Simulation summary

* Pt2Bi3Sb (R-3), (0001) surface, 4.0 Å film: DFT-r2SCAN (remark: doubtful) density of states N(E) averaged over approximately EF ± 0.2 eV 0.317 states/eV per atom
* ordered Zr0.2Ti0.8N(100) surface (C2/m), 4.4 Å thick layer: BLYP density of states N(E) averaged over approximately EF ± 0.2 eV 0.505 states/eV per atom
* monoclinic cobalt monogermanide(100) surface, 11.4 Å thick layer: DFT-PBEsol density of states N(E) averaged over approximately EF ± 0.2 eV 0.728 states/eV per atom
* CoCu2Ti(110) surface (Pmmm), 4.3 Å thick layer: revPBE (remark: doubtful) density of states N(E) averaged over approximately EF ± 0.2 eV 1.049 states/eV per atom, spin polarization around the Fermi energy -41.60 %, largest local spin magnetic moment μ_spin 1.028 μB
* InMgRuZr(110) surface (P4mm), 9.3 Å thick layer: optB88-vdW density of states N(E) averaged over approximately EF ± 0.2 eV 0.724 states/eV per atom
* Ag2Al3Ni(110) surface (P4/mmm), 8.4 Å thick layer: DFT-PBE density of states N(E) averaged over approximately EF ± 0.2 eV 0.357 states/eV per atom
* MoN (molybdenum mononitride) (P63/mmc), (11-20) slab, 5.6 Å thick layer: DFT (LDA) density of states N(E) averaged over approximately EF ± 0.2 eV 0.571 states/eV per atom
* C3Ge2Si6Sn(010) surface (Cm), 5.4 Å thick layer: DFT-PBE density of states N(E) averaged over approximately EF ± 0.2 eV 0.435 states/eV per atom
* IrZr2(101) surface (I4/mcm), 6.4 Å thick layer: DFT-r2SCAN density of states N(E) averaged over approximately EF ± 0.2 eV 1.042 states/eV per atom
* rock-salt YSb (Fm-3m), (001) surface, 12.2 Å film: DFT-PBE density of states N(E) averaged over approximately EF ± 0.2 eV 0.127 states/eV per atom
* MoSi2-type PdZr2(100) surface, 5.0 Å thick layer: DFT-PBEsol (remark: doubtful: the cell's symmetry or starting geometry may have kept it from a lower structure) density of states N(E) averaged over approximately EF ± 0.2 eV 1.365 states/eV per atom
* BiMg2 (Amm2): DFT-PBEsol density of states N(E) averaged over approximately EF ± 0.2 eV 0.396 states/eV per atom
* rock salt nickel(II) oxide(110) surface, 5.7 Å thick layer: rev-vdW-DF2 (remark: doubtful) density of states N(E) averaged over approximately EF ± 0.2 eV 0.984 states/eV per atom
* rock salt scandium mononitride(001) surface, 11.2 Å thick layer: DFT-PBEsol density of states N(E) averaged over approximately EF ± 0.2 eV 0.015 states/eV per atom
* L12 lanthanum tristannide(111) surface, 5.5 Å thick layer: DFT-PBEsol (remark: doubtful) density of states N(E) averaged over approximately EF ± 0.2 eV 0.558 states/eV per atom
* CoFe3(010) surface (Cmmm), 8.1 Å thick layer: DFT-r2SCAN density of states N(E) averaged over approximately EF ± 0.2 eV 0.669 states/eV per atom, spin polarization around the Fermi energy -59.56 %, largest local spin magnetic moment μ_spin 3.013 μB
* ordered Si0.5Sn0.5 (Amm2): DFT-PBE (remark: doubtful) density of states N(E) averaged over approximately EF ± 0.2 eV 0.097 states/eV per atom
* WFe2Al (Fm-3m): vdW-DF (remark: not the ground state) density of states N(E) averaged over approximately EF ± 0.2 eV 0.802 states/eV per atom, average Fermi velocity 1.823 10⁵ m/s, spin polarization around the Fermi energy 90.04 %, largest local spin magnetic moment μ_spin 0.511 μB
* Al2CuRh (P4/mmm): rVV10 density of states N(E) averaged over approximately EF ± 0.2 eV 0.298 states/eV per atom, average Fermi velocity 7.113 10⁵ m/s
* CHf2N2Ti(010) surface (Imm2), 9.0 Å thick layer: DFT-r2SCAN density of states N(E) averaged over approximately EF ± 0.2 eV 0.274 states/eV per atom
* mackinawite (FeS) (P4/nmm): DFT (LDA) density of states N(E) averaged over approximately EF ± 0.2 eV 0.549 states/eV per atom, average Fermi velocity 3.083 10⁵ m/s
* HfN (hafnium mononitride) (P63/mmc), (10-10) slab, 8.2 Å thick layer: DFT-PBE density of states N(E) averaged over approximately EF ± 0.2 eV 0.348 states/eV per atom
* TaN (tantalum mononitride), (10-10)-oriented film, roughly 8 angstroms thick: DFT-r2SCAN density of states N(E) averaged over approximately EF ± 0.2 eV 0.347 states/eV per atom
* GeNiPt(100) surface (Pmmn), 5.6 Å thick layer: DFT-r2SCAN density of states N(E) averaged over approximately EF ± 0.2 eV 0.539 states/eV per atom
* Al4CoPtRu2(110) surface (P4/mmm), 8.4 Å thick layer: DFT-PBEsol density of states N(E) averaged over approximately EF ± 0.2 eV 0.702 states/eV per atom
* ordered NiGe0.5Si0.5 (Pmc21): DFT-r2SCAN density of states N(E) averaged over approximately EF ± 0.2 eV 0.280 states/eV per atom
* TiSi2, (001) film, about 8 Å thick: DFT-PBEsol density of states N(E) averaged over approximately EF ± 0.2 eV 0.744 states/eV per atom
* Ge3C (R3m): DFT-r2SCAN density of states N(E) averaged over approximately EF ± 0.2 eV 0.127 states/eV per atom
* MnP-type palladium monosilicide (Pnma): DFT (LDA) density of states N(E) averaged over approximately EF ± 0.2 eV 0.239 states/eV per atom
* antifluorite Be2B (Fm-3m), (111) surface, 15.8 Å film: DFT-PBEsol density of states N(E) averaged over approximately EF ± 0.2 eV 0.321 states/eV per atom
* ordered Ta0.5Nb0.5P(11-20) surface (P-6m2), 8.3 Å thick layer: DFT-PBE (remark: doubtful) density of states N(E) averaged over approximately EF ± 0.2 eV 0.517 states/eV per atom
* ZrTiS2 (P4mm), (110) surface, 7.4 Å film: RPBE density of states N(E) averaged over approximately EF ± 0.2 eV 0.743 states/eV per atom